Simulation summary

At the r2SCAN level, monoclinic Ru$_{3}$Ni$_{2}$Al$_{5}$ (P2/m) shows a formation energy from the elements of -0.78 eV/atom.